Simulation summary

bcc Mo Σ19 (116)[1-10] symmetric tilt grain boundary containing Ir, most open Mo substitutional site, solute coverage 1/0.61 nm⁻² by DFT (r2SCAN) (remark: this method missed its lab check) → energy of the segregated solute minus that of the solute on a substitutional site in bulk Mo -0.59 eV